Computed values

According to r²SCAN, nickel monoaluminide (#221) (in tension along [100], other stresses relaxed) has a spacing of the Ni-Ni neighbours stretched most by the load at 27.5% strain in tension of 3.647 Å, a spacing of the Ni-Ni neighbours stretched most by the load at 30% strain in tension of 3.719 Å, a spacing of the Ni-Ni neighbours stretched most by the load at 32.5% strain in tension of 3.790 Å, a spacing of the Ni-Ni neighbours stretched most by the load at 35% strain in tension of 3.862 Å and a spacing of the Ni-Ni neighbours stretched most by the load at 37.5% strain in tension of 3.933 Å.
At the HSE06 on r2SCAN geometries level, an In atom (bonded to 5 O; 3.90 Å from the defect) at an O vacancy holding two H (charge 0; as two H on metals; the missing O was bonded to 2 Ga and 2 Zn; nearest metals Ga at 1.8 Å, Zn at 2.1 Å, Ga at 2.7 Å, Zn at 2.7 Å and Zn at 3.6 Å) in low-density amorphous structure of InGaZnO4 at 5.24 grams per cubic centimetre (remark: such values missed their lab check, which had only other elements; a learned potential made the glass; includes a lasting rearrangement of the glass) shows a ¹¹⁵In quadrupolar coupling constant C_Q of 172 MHz.